Calculated properties

Crystal & Space group & System & lab value & Method & Remark & Result \\
\hline
HfNi4Zn2Ge & P4/mmm & - & - & PBEsol+DMFT & - & maximum long-time d-shell magnetic moment in the paramagnetic phase 0.051 Bohr magnetons; largest instantaneous d-shell magnetic moment 0.973 Bohr magnetons; effective mass enhancement 1.181 \\
Fe & Fm-3m & +1.5% uniaxial strain along [111] & unstrained Fe (γ, Fm-3m): ordered moment = 0.7 μB (for Fe, neutron diffraction) & HSE06 & doubtful & maximum atom-resolved spin moment 2.752 Bohr magnetons \\
rhombohedral Co₃Ni₂Cu₂ & R3m, no. 160 & - & - & LDA & doubtful: it includes the strain energy of another functional's geometry & E_f 0.07 eV per atom \\
PbZn6Te7 & R3m & - & - & r2SCAN & - & ρ_calc 5.771 g cm⁻³; average nearest-neighbor distance 2.680 Å; a-axis lattice constant 4.349 Å; c 78.67 Å; avg. NN distance at the Pb site (4 neighbors) 3.126 Å \\